Computed values

compound; symmetry; case; measured; theory; remark; result
MgMoN2; P63/mmc; -1% uniaxial strain along [0001]; -; r2SCAN; -; mean transverse strain 0.126 %
InAl₂NP₂; P3m1; -; -; rSCAN; -; formation energy -0.60 eV per atom
In₂Al₂P₃As; R3m; uniaxial [0001] strain of -1%; -; r2SCAN; -; "energy relative to the unstrained cell 0.970 meV/atom; uniaxial stress, positive in tension -1.315 GPa"
lanthanum indium selenide LaInSe₂; R3m; -; -; rVV10; -; hole mass (harmonic mean over directions) 0.321 m_e
MgHfRhGa; F-43m; -; -; HSE06; -; bulk modulus 128 GPa
GaInAsBi; P3m1; on the lattice of GaInAsSb; -; PET-OMat-S (machine-learned potential); without LO-TO splitting; highest zone-center phonon 247 cm⁻¹
intermetallic CaRuNiGa₂; I-4m2; -; -; PBEsol; -; "lowest optical phonon at the zone centre (negative if imaginary) 99.31 cm⁻¹; resistivity from phonons at 300 K (in the basal plane) 37.16 μΩ cm; resistivity from phonons at 300 K (along c) 178.2 μΩ cm; electron-phonon coupling constant λ 0.299; electrons' mean free path at 300 K 5.888 nm"
Sr₂AlO₃H; I4mm; -; -; r2SCAN; -; hole mass (harmonic mean over directions) 1.245 m_e
calcium silicide CaSi₂; P4₃32; -; CaSi2 (Cc type, tetragonal): band gap 0 eV (a metal, no gap); HSE06; -; theoretical band gap 0.00 eV
intermetallic LaCuAl₂Ga; I4mm; +3% biaxial strain parallel to (001); -; r2SCAN; -; strain normal to the (001) plane -2.696 %
intermetallic LaCu₂Zn₂; Fmmm; -; -; optB88-vdW; -; density of states within about 0.4 eV of the Fermi level 0.636 states/eV per atom
intermetallic HfV₂AlIn₃; Fmm2; -; -; PBEsol; -; formation energy 0.00 eV per atom